compound; case; functional; remark; result
unsupported (-111) nanosheet comprising 8 cationic layers of m-ZrO2 (P21/c); relaxed in-plane lattice parameters, as-cut surface areas, clean surfaces; r²SCAN+rVV10; not checked against measurements; "average bond length of 2-fold coordinated surface O 1.98 Å; average Bader charge of 2-fold coordinated surface O -1.21 e; average bond length of 3-fold coordinated surface O 2.15 Å; average Bader charge of 3-fold coordinated surface O -1.33 e; average bond length of 4-fold coordinated surface O 2.20 Å; average Bader charge of 4-fold coordinated surface O -1.36 e"
a free-standing (011) film of 8 cation layers cut from polar orthorhombic (Pca21) HfO2; polar axis c, with 1 H2O taken up on each face per 37 Å² cell; r²SCAN+rVV10; not checked against measurements; "mean M–(μ_2-O) bond distance on the face with negative bound charge 2.02 Å; average Bader charge of O bonded to 2 cations at the negative polar face -1.27 e; mean M–(μ_3-O) bond distance on the face with negative bound charge 2.08 Å; average Bader charge of O bonded to 3 cations at the negative polar face -1.29 e; d_avg(OH–cation) for 1-coordinate OH at the negative polar surface 1.95 Å; average net Bader charge of 1-fold cation-coordinated OH at the negative polar surface -0.63 e"
freestanding Hf0.5Zr0.5O2 membrane with (011) faces and 3 cation layers, derived from the antipolar orthorhombic Pbca polymorph; 10.0 x 5.2 x 5.1 Å reference cell for hkl, interleaved Hf and Zr planes, uncovered surfaces; r²SCAN+rVV10; "not checked against measurements; the film left that phase as it relaxed, and what it became depends on the search"; "avg. O bond length (O CN = 2, higher-E_vac side) 1.98 Å; mean Bader charge on O atoms coordinated to 2 cations on the higher-vacuum-level face -1.23 e; avg. O bond length (O CN = 3, higher-E_vac side) 2.15 Å; mean Bader charge on O atoms coordinated to 3 cations on the higher-vacuum-level face -1.33 e"
unsupported (100) nanosheet of 8 cation layers taken from the Pbcn polymorph of GeO2 (isostructural with α-PbO2); indices based on a 4.3 × 5.3 × 4.8 Å unit cell, bare surfaces; r²SCAN+rVV10; not checked against measurements; "average bond length of 2-fold coordinated surface O 1.79 Å; average Bader charge of 2-fold coordinated surface O -1.16 e; average bond length of 3-fold coordinated surface O 1.89 Å; average Bader charge of 3-fold coordinated surface O -1.29 e"